{"formula": "Si–N bond cleavage by aqueous HF2⁻ in the silicon nitride cluster model Si(NH2)2F-NHSiH3", "case": "extra explicit waters: 3, etchant: 1 M, mechanism: associative", "xc": "ωB97M-V/SMD//B3LYP-D4", "remark": "this method missed its lab check", "Eel(reactant complex) − Eel(separated reactants) [kJ mol⁻¹]": -44.9, "electronic energy of TS1 (Si–F bond formation) relative to the isolated reactants [kJ mol⁻¹]": -32.6, "ΔEel (separated reactants → INT1 adduct) [kJ mol⁻¹]": -110.1, "relative electronic energy of TS2 (Si–F bond forming, separated reactants = 0) [kJ mol⁻¹]": -56.4, "INT2 (adduct) electronic energy relative to infinitely separated reactants [kJ mol⁻¹]": -105.9, "ΔEel of the H-transfer transition state TS3 vs. separated reactants [kJ mol⁻¹]": -74.8}
{"formula": "the aqueous cleavage of the Ge-Si bond of GeH(SiH3)F-SiH3 (a cluster model of SiGe) by HF", "case": "3 further explicit waters, etchant at 1 mol/L, associative path", "xc": "ωB97M-V/SMD//B3LYP-D4", "remark": "this method missed its lab check", "Eel(reactant complex) − Eel(separated reactants) [kJ mol⁻¹]": -28.7, "electronic energy ΔE of transition state 1 (2 hydrogen transfers and Ge–F bond formation) referenced to the free reactants [kJ mol⁻¹]": -15.2, "electronic energy of the adduct intermediate relative to the separated reactants [kJ mol⁻¹]": -15.1, "relative electronic energy of transition state 2 (Ge-Si scission and H transfer, separated reactants as zero) [kJ mol⁻¹]": 114.5, "Eel(product complex) − Eel(separated reactants) [kJ mol⁻¹]": -54.7}
{"formula": "the aqueous cleavage of the Ge-O bond of GeCl(OH)2-OGeH3 (a cluster model of GeO2) by acid hydrolysis with H3O⁺", "case": "3 further explicit waters, etchant at 1 mol/L, associative path", "xc": "ωB97M-V/SMD//B3LYP-D4", "remark": "this method missed its lab check", "Eel(reactant complex) − Eel(separated reactants) [kJ mol⁻¹]": -45.4, "electronic energy of TS1 (Ge–O bond formation and H transfer) relative to the separated reactants [kJ mol⁻¹]": -17.7, "ΔEel (separated reactants → INT1 adduct) [kJ mol⁻¹]": -31.6, "TS2 electronic energy (H transfer, vs. free reactants) [kJ mol⁻¹]": -26.2, "INT2 (adduct) electronic energy relative to infinitely separated reactants [kJ mol⁻¹]": -42.0, "electronic energy of the third saddle point (Ge-O breaking) relative to the separated-reactant limit [kJ mol⁻¹]": -20.9}
{"formula": "aqueous cleavage of the Si-O bond of Si(CH3)3-OSi(OH)3 (a cluster model of a silylated oxide or low-k film) by acetic acid", "case": "extra explicit waters: 3, etchant: 1 M, mechanism: associative", "xc": "ωB97M-V/SMD//B3LYP-D4", "remark": "this method missed its lab check", "Eel(reactant complex) − Eel(separated reactants) [kJ mol⁻¹]": -53.9, "electronic energy ΔE of transition state 1 (2 hydrogen transfers and Si–O bond formation) referenced to the free reactants [kJ mol⁻¹]": 46.5, "electronic energy of the adduct intermediate relative to the separated reactants [kJ mol⁻¹]": 41.1, "relative electronic energy of transition state 2 (Si-O scission and H transfer, separated reactants as zero) [kJ mol⁻¹]": 43.7, "Eel(product complex) − Eel(separated reactants) [kJ mol⁻¹]": -23.8}
{"formula": "Si–Si scission in Si(OH)3-SiH3 (Si cluster model) by HO2⁻ in water without O–O scission", "case": "extra explicit waters: 3, etchant: 1 M, mechanism: associative", "xc": "ωB97M-V/SMD//B3LYP-D4", "remark": "this method missed its lab check", "Eel(reactant complex) − Eel(separated reactants) [kJ mol⁻¹]": -79.5, "electronic energy of TS1 (Si–O bond formation) relative to the isolated reactants [kJ mol⁻¹]": -49.4, "ΔEel (separated reactants → INT1 adduct) [kJ mol⁻¹]": -73.7, "electronic energy of TS2 (Si–Si bond cleavage) relative to separated reactants [kJ mol⁻¹]": -34.1, "electronic energy ΔE of intermediate 2 (after bond scission, with a new group bound to the centre) referenced to the free reactants [kJ mol⁻¹]": -63.3, "ΔEel of the H-transfer transition state TS3 vs. separated reactants [kJ mol⁻¹]": -45.0}
{"formula": "reaction in water in which HF and H3O⁺ jointly split the Zr–N bond of a Zr(OH)3-NHZr(OH)3 cluster mimicking an oxidized zirconium nitride surface", "case": "microsolvated by 3 additional H2O, c(preassociated etchant) = 1 mol/L, entering ligand first adds to the metal center", "xc": "ωB97M-V/SMD//B3LYP-D4", "remark": "this method missed its lab check; includes the metal's uptake of water; the metal may hold too few waters; forms with a further bridge, which can be much lower, were left out", "Eel(reactant complex) − Eel(separated reactants) [kJ mol⁻¹]": -256.8, "electronic energy of TS1 (Zr–F bond formation) relative to the isolated reactants [kJ mol⁻¹]": -252.3, "reaction intermediate electronic energy (bond not yet cleaved, incoming non-water group coordinated to the metal, zero at infinitely separated reactants) [kJ mol⁻¹]": -308.0, "Eel(product complex) − Eel(separated reactants) [kJ mol⁻¹]": -362.2}
{"formula": "Ge–Ge bond scission by HF2⁻ in water for the germanium model cluster Ge(GeH3)(OH)2–GeH3", "case": "extra explicit waters: 3, etchant: 1 M, mechanism: associative", "xc": "ωB97M-V/SMD//B3LYP-D4", "remark": "this method missed its lab check", "Eel(reactant complex) − Eel(separated reactants) [kJ mol⁻¹]": -42.2, "electronic energy of TS1 (Ge–F bond formation) relative to the isolated reactants [kJ mol⁻¹]": -16.3, "electronic energy of the adduct intermediate relative to the separated reactants [kJ mol⁻¹]": -26.1, "electronic energy of the second transition state relative to the separated reactants (Ge-Ge breaks and H transfer) [kJ/mol]": 70.4, "Eel(product complex) − Eel(separated reactants) [kJ mol⁻¹]": -59.4}
{"formula": "Si-O bond breaking (Al silicate cluster: Si(OH)3-OAl(OH)2(H2O), etching species: OH⁻, solvent: water)", "case": "extra explicit waters: 3, etchant: 1 M, mechanism: associative", "xc": "ωB97M-V/SMD//B3LYP-D4", "remark": "this method missed its lab check; includes the metal's uptake of water; the metal may hold too few waters; forms with a further bridge, which can be much lower, were left out", "Eel(reactant complex) − Eel(separated reactants) [kJ mol⁻¹]": -161.7, "electronic energy ΔE of transition state 1 (2 hydrogen transfers and Si–O bond formation) referenced to the free reactants [kJ mol⁻¹]": -49.1, "electronic energy of the adduct intermediate relative to the separated reactants [kJ mol⁻¹]": -107.1, "electronic energy ΔE of the second TS (rupture of the Si–O bond) measured from the separated reactants [kJ mol⁻¹]": -101.2, "Eel(product complex) − Eel(separated reactants) [kJ mol⁻¹]": -140.5}
{"formula": "aqueous reaction of HF plus H3O⁺ with B(OH)2-OSi(OH)3 (a cluster representing borosilicate glass) that breaks the B-O bond", "case": "3 additional explicit water molecules, 1 M preassociated etchant, associative pathway", "xc": "ωB97M-V/SMD//B3LYP-D4", "remark": "this method missed its lab check", "Eel(reactant complex) − Eel(separated reactants) [kJ mol⁻¹]": -47.2, "electronic energy of TS1 (B–F bond formation and H transfer) relative to the separated reactants [kJ mol⁻¹]": -20.0, "ΔEel (separated reactants → INT1 adduct) [kJ mol⁻¹]": -55.6, "TS2 electronic energy (H transfer, vs. free reactants) [kJ mol⁻¹]": -56.1, "INT2 (adduct) electronic energy relative to infinitely separated reactants [kJ mol⁻¹]": -68.4, "electronic energy of the third transition state relative to the separated reactants (B-O breaks and 2 H transfers) [kJ/mol]": -29.3}
{"formula": "aqueous oxidation of the Si-H bond of Si(OSiH3)3-H (a cluster model of silicon's native oxide) by H2O2", "case": "3 additional explicit water molecules, 1 M etchant, stepwise oxidation", "xc": "ωB97M-V/SMD//B3LYP-D4", "remark": "this method missed its lab check", "Eel(reactant complex) − Eel(separated reactants) [kJ mol⁻¹]": -28.9, "electronic energy ΔE of transition state 1 (2 hydrogen transfers and Si–O bond formation) referenced to the free reactants [kJ mol⁻¹]": 15.6, "electronic energy of the adduct intermediate relative to the separated reactants [kJ mol⁻¹]": 14.1, "electronic energy of the second transition state relative to the separated reactants (H-O forms, Si-H breaks, O-O breaks and H transfer) [kJ/mol]": 72.1, "Eel(product complex) − Eel(separated reactants) [kJ mol⁻¹]": -489.7}
{"formula": "the aqueous oxidation of the Ge-Si bond of Ge(SiH3)(OH)2-SiH3 (a cluster model of SiGe) by H2O2", "case": "6 further explicit waters, etchant at 1 mol/L, multistep oxidation", "xc": "ωB97M-V/SMD//B3LYP-D4", "remark": "this method missed its lab check", "Eel(reactant complex) − Eel(separated reactants) [kJ mol⁻¹]": -51.0, "electronic energy ΔE of transition state 1 (3 hydrogen transfers and Si–O bond formation) referenced to the free reactants [kJ mol⁻¹]": 27.3, "electronic energy of the first intermediate relative to the separated reactants (with the bond whole) [kJ/mol]": -26.5, "electronic energy of the second intermediate relative to the separated reactants (with the bond broken and nothing in its place) [kJ/mol]": -37.8, "electronic energy of the third transition state relative to the separated reactants (Ge-O forms, O-O breaks and 2 H transfers) [kJ/mol]": 20.0, "Eel(product complex) − Eel(separated reactants) [kJ mol⁻¹]": -500.6}
{"formula": "aqueous cleavage of the Ge-N bond of Ge(OH)3-NHGeH3 (a cluster model of germanium oxynitride) by H3PO4", "case": "extra explicit waters: 3, etchant: 1 M, mechanism: associative", "xc": "ωB97M-V/SMD//B3LYP-D4", "remark": "this method missed its lab check", "Eel(reactant complex) − Eel(separated reactants) [kJ mol⁻¹]": -82.2, "electronic energy of TS1 (Ge–O bond formation) relative to the isolated reactants [kJ mol⁻¹]": -78.1, "electronic energy of the adduct intermediate relative to the separated reactants [kJ mol⁻¹]": -115.0, "electronic energy ΔE of the second TS (rupture of the Ge–N bond) measured from the separated reactants [kJ mol⁻¹]": -60.1, "Eel(product complex) − Eel(separated reactants) [kJ mol⁻¹]": -119.2}